Simulation summary

1. Ti3Cu intermetallic (Pm-3n, no. 223), (210) slab: PBEsol workfunction 3.92 eV
2. magnesium platinum hydride Mg2PtH (I4/mcm, no. 140), (110) slab: r2SCAN workfunction 3.17 eV
3. SrIr2O6 (C2/m), (001) surface: r2SCAN workfunction 3.02 eV
4. Sc3As2Te (P63/mmc, no. 194), (10-12) slab: r2SCAN workfunction 2.95 eV
5. tungsten boride WB4 (P63/mmc, no. 194), (20-21) slab: r2SCAN workfunction 5.25 eV
6. Bi3Se4 (R-3m), (0001) surface: r²SCAN+rVV10 workfunction 4.68 eV
7. Co2MnAl intermetallic (Fm-3m, no. 225), (331) slab: r2SCAN workfunction 4.44 eV
8. barium gallium silicide BaGa2Si4 (Fddd, no. 70), (001) slab: r2SCAN workfunction 3.85 eV
9. PrRe2SiC (Cmcm, no. 63), (110) slab: r2SCAN workfunction 3.16 eV
10. RbZn2Sb2 (I4/mmm), (105) surface: r2SCAN workfunction 3.71 eV
11. Ba3Ag4Ga4 intermetallic (Immm, no. 71), (103) slab: r2SCAN workfunction 2.57 eV
12. calcium platinum oxide CaPt3O6 (Immm, no. 71), (011) slab: r2SCAN workfunction 6.36 eV
13. lithium zirconium selenide LiZrSe2 (I41/amd, no. 141), (100) slab: PBEsol workfunction 3.70 eV
14. tantalum niobium boride Ta2NbB2 (P4/mbm, no. 127), (310) slab: r2SCAN workfunction 4.20 eV
15. α-TiO (C2/m), (001) surface: PBEsol workfunction 3.39 eV [experimental value: TiO (phase not stated): work function 4.7 eV (photoemission spectroscopy)]
16. tungsten germanide W3Ge (Pm-3n, no. 223), (100) slab: r2SCAN workfunction 4.47 eV